Simulation summary

Within optB88-vdW//r2SCAN+rVV10, the reaction Mo(CO)6 → Mo(CO)5* + CO* at a full inhibitor layer of butylphosphonic acid (bound by BuPO3H2 → PC4H10O3* + ½ H2; 5.6 per nm²) on clean (100)-oriented TiN surface (surface cell area 1.78 nm²) (remark: not checked against measurements; a surface atom is drawn up, over an unknown barrier; from a constrained structure, not a true saddle; its electronic state is in doubt) is found to have a transition-state energy (relative to the separated reactants) of 8.45 eV, an activation barrier (from the adsorbed state) of 8.87 eV and a shift of the transition-state energy by the inhibitor (inhibited less uninhibited surface, each at its best site) of 9.27 eV.

H2 adsorbed on a full inhibitor layer of butanoic acid (bound by nPrCOOH + OH* → C4H7O2* + H2O; 0.7 per nm²) on methylated amorphous SiO2 with 2.8 × 10¹⁴ Si-CH3/cm² and 1.4 × 10¹⁴ OH/cm² (SiOCH model) (surface cell area 1.45 nm²) was studied in rev-vdW-DF2//r2SCAN+rVV10 (remark: r2SCAN+rVV10 missed its lab check on layers' densities and losses; one patch of a glass that a learned potential made; the slab may have a lower form), where its molecular adsorption energy (negative if bound) equals -0.11 eV.

The reaction C5H9O2* + H2O → tBuCOOH + OH* at a full inhibitor layer of pivalic acid (bound by tBuCOOH + OH* → C5H9O2* + H2O; 3.3 per nm²) on amorphous HfO2 with 6.7 OH per nm² (1.19 nm² cell) was studied in r2SCAN+rVV10 (remark: one patch of a glass that a learned potential made), where its Bader charge of the reacting Hf atom at the transition state equals 2.73 e and its Bader charge of the reacting C atom at the transition state equals 1.68 e.

The reaction [C2H5S]* + Ru(tmm)(CO)3 → [C2H5S]Ru(tmm)(CO)2* + CO (Ru(tmm)(CO)3 = tricarbonyl(trimethylenemethane)ruthenium) at a full inhibitor layer of diethyl disulfide (bound by Et2S2 → 2 C2H5S*; 2.5 per nm²) on bare Ru(0001) (1.57 nm² cell) was studied in optB88-vdW//r2SCAN+rVV10 (remark: not checked against measurements; from a constrained structure, not a true saddle), where its transition-state energy (relative to the separated reactants) equals 2.65 eV and its activation barrier (from the adsorbed state) equals 3.16 eV.

The reaction [C7H8N]* + Ru(EtCp)2 → EtCp* + [C7H8N]Ru(EtCp) (Ru(EtCp)2 = bis(ethylcyclopentadienyl)ruthenium) at a full inhibitor layer of p-toluidine (bound by toluidine → C7H8N* + ½ H2; 4.0 per nm²) on clean copper (111) surface (surface cell area 1.48 nm²) was studied in optB88-vdW//r2SCAN+rVV10 (remark: not checked against measurements; a surface atom is drawn up, over an unknown barrier), where its reaction energy (from the separated reactants to the separated products) equals 4.04 eV.

The reaction C6H18NSi2* → CH2* + C5H16NSi2* at a full inhibitor layer of hexamethyldisilazane (bound by SiMe3(NHSiMe3) → Si2C6H18N* + ½ H2; 2.0 per nm²) on clean tungsten (110) surface (surface cell area 1.48 nm²) was studied in r2SCAN+rVV10 (remark: some of the layer's molecules broke further as it was packed), where its Bader charge of the reacting C atom at the transition state equals -1.17 e, its Bader charge of the reacting Si atom at the transition state equals 2.62 e and its Bader charge of the reacting N atom at the transition state equals -1.94 e.

Tetrakis(dimethylamido)hafnium adsorbed on a full inhibitor layer of benzoic acid (bound by PhCOOH + NH2* → C7H5O2* + NH3; 4.3 per nm²), less one molecule per cell, on amorphous Si3N4 film surface with NH2 and NH site densities of 4.3 and 4.3 nm⁻², respectively (lateral cell area 1.16 nm², under 10 Pa of gas) was studied in transition-state theory on HSE06-D3(BJ)//r2SCAN+rVV10 (remark: not checked against measurements; one patch of a glass that a learned potential made; the slab has a lower form; with estimated vibrations), where its log10 of the equilibrium fractional coverage by the intact molecule, ignoring reactions (250 °C) equals -8.1.